First-principles data

Crystal; Symmetry; Case; Method; Bond angle Si-O-Ge [degrees]
zincblende GeSi; F-43m, no. 216; Oᵢ, an ordered alloy, charge 0, Cs symmetry, atom: the defect's O, with 1 Si and 1 Ge as neighbours; r²SCAN; 145